Calculated properties

| Compound | Symmetry | Case | Method | Remark | Result |
|---|---|---|---|---|---|
| hexagonal La2O3 | P-3m1 | Al on La's site next to a vacancy of O, charge +1, spin 1/2, on the O site with 6 La at a mean 2.73 Å, about Cs symmetry, nucleus: La with 7 O at 2.32 to 2.73 Å, 7.43 Å from the atom with the most spin, mean of 2 alike | DD-PBE0 on HSE06 geometries | the isotropic part lacks core polarization | ¹³⁹La isotropic hyperfine coupling constant 11.2 MHz; b(¹³⁹La) (A∥ = a_iso + 2b) 0.18 MHz |
| gaseous HiPr-amd | - | name: N,N'-diisopropylacetamidine | binary-encounter-Bethe (BEB) theory on G0W0 levels//ωB97X-D3(BJ) | not checked against measurements | kiz (Maxwellian, Te = 2 eV) 7.5e-16 m³/s; kiz (Maxwellian, Te = 3 eV) 5.6e-15 m³/s; kiz (Maxwellian, Te = 5 eV) 3.6e-14 m³/s; kiz (Maxwellian, Te = 10 eV) 1.9e-13 m³/s |